With r²SCAN, we obtain for Pd2Ni2Ti2ZrAs4 (Pm, No. 6) a nearest-neighbour Ni–As distance of 2.33 Å, a nearest-neighbour Pd–As distance of 2.43 Å, a nearest-neighbour Ti–As distance of 2.60 Å and a nearest-neighbour Zr–As distance of 2.60 Å.

With r²SCAN, we obtain for Sc2GaGe (Amm2) a nearest-neighbour Ga–Ge distance of 2.55 Å, a nearest-neighbour Sc–Ga distance of 2.80 Å and a nearest-neighbour Sc–Ge distance of 2.82 Å.